Simulation summary

A surface Zn atom (bonded to 4 O, and to O of the adsorbate; 2.5 Å below the adsorbate-free surface's top heavy atom) beside reacted CO (turned into CHO2 (with OH from the slab, on In and Zn)) on a-InGaZnO₄ with OH coverage of 6.9 nm⁻² (coverage 0.86 per nm²) was studied in HSE06 ΔSCF on r²SCAN+rVV10 geometries (remark: its lab check passed, but had no case like this; one small patch, and a learned potential made the glass; the surface is metastable, as it has a lower form; other products may be lower), where its core-level Zn 2p3/2 binding-energy shift (relative to the substrate's own line) equals 0.08 eV. A surface Zn atom (bonded to 4 O; 1.6 Å below the surface's top heavy atom; one of 8 alike) of hydroxylated wurtzite ZnO(10-10), with 3.0 terminal OH, 3.0 bridging OH and 3.0 H2O per nm² was studied in PBEsol ΔSCF on r²SCAN+rVV10 geometries, where its core-level Zn 2p3/2 binding-energy shift (relative to the substrate's own line) equals 0.33 eV.